DFT results

At the r²SCAN level, Na7Ti16O32 in Pm shows an area-weighted mean surface energy from the Wulff construction of 0.97 J/m^2, a fractional area of the dominant set of symmetry-equivalent faces on the Wulff polyhedron of 27 %, a flatness of the equilibrium crystal shape of 1.02, an elongation of the equilibrium morphology of 1.35, a sphericity (Wulff construction) of 0.91 and an E_f of a 5 nm nanoparticle of -2.976 eV per atom.
At the r²SCAN+U+rVV10 level, MgNi2O4 in I41/amd shows a ΔH_f of -1.55 eV per atom.
At the r²SCAN level, Hf2Zn in I4/mmm shows a ΔH_f of -0.20 eV per atom.
According to r²SCANh, Sr4MnSn5O16 in C2/m (remark: the magnetic order is undecided) has a maximum atomic magnetic moment μ_max of 2.61 μB, a μ_0M_s of 0.09 T and an E(lowest non-FM order) − E(FM) of 0.0 meV per magnetic atom.
At the r²SCAN level, Ca3Au2In3 in P-62m shows a modulus of rigidity of 23 GPa and a modulus of elasticity in tension of 59 GPa.
At the the study of a defect (r²SCAN+rVV10, against HSE06's band edges) level, interstitial H in InGeSe3 in P-31m shows a defect formation energy at mid-gap under the most favorable growth conditions of 1.17 eV.
According to r²SCAN+rVV10, Y4PtS2 in R-3m (remark: the magnetic order is undecided) has a magnetic moment of 0.00 μB/atom.
At the r²SCAN level, Ca6ZrS8 in Fm-3m shows a mean atomic volume of 24.1 Å³ per atom.
At the r²SCAN level, RaGe4O9 in P321 shows a modulus of rigidity of 50 GPa and a modulus of elasticity in tension of 128 GPa.
At the RPBE level, the (001) surface of ZrMoN in P4/nmm (remark: on (001), O next to Zr, H to N and Zr) shows a dissociative adsorption barrier of gas-phase H2O (RPBE) of 0.07 eV, a ΔE‡(H2O* dissociation, RPBE) of 0.38 eV and a transition-state energy E_TS for dissociative adsorption of H2O with the RPBE functional of 0.074 eV.
At the r²SCAN level, interstitial Zn in Ba2Hf3O8 in C2/m shows an E_b of one added Zn atom of -2.95 eV, an insertion voltage for a single Zn atom of -1.47 V, a relaxation volume of one Zn interstitial of 10.7 Å3 and a net cell magnetic moment change ΔM for one added Zn atom of 0.00 μB.
According to r²SCAN, MgHf3N in Pm-3m has a calculated band gap of 0.00 eV.
At the r²SCAN level, the (321) PdCd4 surface in Im-3m shows a specific surface energy of 0.79 J/m^2.
At the r²SCAN level, KPd5As3 in Cmcm shows a ΔH_f of -0.48 eV per atom.
According to the study of a defect (r²SCAN, against HSE06's band edges), O at the Se position in AgCuHgSiSe4 in I-4 has a defect formation energy at mid-gap under the most favorable growth conditions of 2.10 eV.
According to HSE, TbBiV2O8 in I-4m2 (remark: 4f moments left out) has a magnetic moment of 0.00 μB/atom.
At the r²SCAN+rVV10 level, the (130) surface of LiHgI3 in Cmc21 (remark: perhaps lowered by a distortion) shows a specific surface energy of 0.21 J/m^2.
At the r²SCAN level, Sr3In2UO9 in P21/c shows a ΔH_f of -2.84 eV per atom.
At the r²SCAN level, NaZn11 in I41/amd shows a ρ of 6.59 g/cm³, an energy above the convex hull of competing phases of 20 meV per atom, a crystal binding energy relative to isolated atoms of 1.50 eV per atom and an electronic density of states at the Fermi level N(E_F) of 0.21 per eV per atom.
According to r²SCAN, the (11-23) surface of Ba3ZrRu2O9 in P63/mmc has a specific surface energy of 1.30 J/m^2.
According to r²SCAN, Mn3Pd7 in C2/m has a lowest E_f (antisite pair) of 0.31 eV.
At the the study of doping limits (r²SCAN, against HSE06's band edges) level, NaScTiO4 in Pmc21 shows an n-type doping limit below the conduction band minimum of 0.40 eV.
According to r²SCAN+rVV10, t-hafnium oxide has an area-weighted mean surface energy from the Wulff construction of 1.59 J/m^2, a fractional area of the dominant set of symmetry-equivalent faces on the Wulff polyhedron of 46 %, a flatness of the equilibrium crystal shape of 1.2, an elongation of the equilibrium morphology of 1, a sphericity (Wulff construction) of 0.913 and an E_f of a 5 nm nanoparticle of -3.679 eV per atom.
According to r²SCAN+U, SrCoP2O7 in P21/c has a modulus of rigidity of 40 GPa and a modulus of elasticity in tension of 102 GPa.